Simulation summary

When ZrAlC (space group P4/nmm, #129) is calculated with HSE06 hybrid DFT, the density of states within about 0.2 eV of the Fermi level is 0.279 states/eV per atom.
We ran r2SCAN meta-GGA on Zn5CdTe5Se (space group Cm, #8) and found that its formation energy is -0.58 eV/atom.
We ran SCAN on L12 Pt3Ni (space group Pm-3m, #221) and found that its largest spin moment on one atom is 1.015 μB.
We ran r2SCAN+rVV10 on MgGeSe2 (space group P63mc) and found that its density is 4.112 g/cm³, its mean distance to the nearest neighbour is 2.583 Å, its lattice constant a is 4.003 Å, its lattice constant c is 14.83 Å and its mean distance from the Se site to its first shell of neighbours is 2.597 Å.
We ran SCAN+rVV10 on YZn2Ge (space group P4/mmm) (+1.6% biaxial strain in the (001) plane) and found that its volume is 18.6 Å³/atom.
We ran PET-OMAD-S (machine-learned potential) on orthorhombic NiGe (under uniaxial strain of +1% in the [001] direction) and found that its energy relative to the unstrained cell is 0.439 meV/atom and its uniaxial stress, positive in tension is 1.043 GPa.
When Mn2FeIn (space group P4/mmm) is calculated with BEEF-vdW (remark: doubtful: it relaxed to a cell whose proportions differ from the given one's by over 8%), the calculated band gap is 0.00 eV.
When Ba2ScO3F (space group P4/nmm, #129) is calculated with SevenNet-l3i5+D3(BJ) (machine-learned potential), the lowest optical phonon at the zone centre (negative if imaginary) is 43.57 cm⁻¹.